First-principles data

Ag-Zn-Sn compound Ag₆ZnSn₂ (Immm), (110) surface plane, 11.4 Å film by HSE06 hybrid DFT -> calculated band gap 0.00 eV
Ca₂Pb₄Se₃S₃ (Pmmm) by PET-OMat-S (machine-learned potential) -> volume per atom 27.6 Å³ per atom
ScGaO₃ (scandium gallium oxide) (P6₃/mmc), neutral Hᵢ, 30-atom cell, from the pure elements by DFT-LDA (remark: doubtful: it includes the strain energy of another functional's geometry) -> ΔEf 0.72 eV
V-Ru-Co-Ni compound VRuCoNi (Pmmm) by MACE-MPA-0 (machine-learned potential) -> Voigt–Reuss–Hill shear modulus 127.2 GPa, VRH Young's modulus 325.9 GPa, Poisson's ratio from the Hill-averaged bulk and shear moduli 0.281
PtSeTe (P2₁/m), (010) surface plane, 9.8 Å film by HSE12 -> electron work function 5.14 eV
CaSc₂Zr₃N₆ (calcium scandium zirconium nitride) (P1̄), neutral V_{Zr} (site 1 of 2), 36-atom cell by r2SCAN meta-GGA -> DOS near EF (about ±0.4 eV) 0.122 states/eV per atom
Zr₂TaSe₅Te (Cm) by r2SCAN+rVV10 -> DOS near EF (about ±0.4 eV) 0.368 states/eV per atom
rhombohedral V₂O₃, C_{O}, 1 in 24 by HISS -> total spin moment per cell 30 μ_B, maximum spin magnetic moment on a single atom 1.667 μ_B
W-Al compound W₂Al (P3̄m1) by HSE06 hybrid DFT -> calculated band gap 0.00 eV
MgRu₂Ge₂ (magnesium ruthenium germanide) (I4/mmm) by r2SCAN meta-GGA -> DOS near EF (about ±0.2 eV) 0.220 states/eV per atom
PbCd₃Se₄ (lead cadmium selenide) (I4̄2m) by DFT-LDA -> harmonic average of the effective mass of holes over crystal directions 0.782 mₑ
KN2O2SF5 (P21/m), Se substituting for S, 1 in 4 by rVV10 -> ΔE_sub 0.44 eV